DFT results

Q: What does r2SCAN meta-GGA give for Ba5SrS2Se4 (C2/m) (remark: doubtful)?
A: The CBM effective mass is 0.43 mₑ.

Task: estimate the DFT (PBEsol) result for ScAg5Si (P4/mmm, tetragonal) (using the ScPt5Si cell parameters).
Answer: DOS near E_F (about ±0.2 eV) 0.553 states/eV per atom

Q: What does r2SCAN meta-GGA give for CaGaAlSe2S2 (P2_1, monoclinic) (under biaxial strain of -0.8% in the (010) plane)?
A: The frequency of the lowest Γ-point optical mode (negative values denote imaginary frequencies) is 29.43 cm-1, the one-third of the trace of the high-frequency dielectric tensor is 5.041 and the static refractive index n(0) averaged over directions is 2.245.

Q: What does DFT (PBEsol) give for LaRhAu2 (I4/mmm)?
A: The DOS near E_F (about ±0.2 eV) is 0.202 states/eV per atom, the average v_F is 6.452 10⁵ m/s, the Hill-averaged shear modulus G_H is 36.77 GPa, the VRH Young's modulus is 101.0 GPa, the elastic stiffness c11 is 163.8 GPa and the elastic stiffness c12 is 141.6 GPa.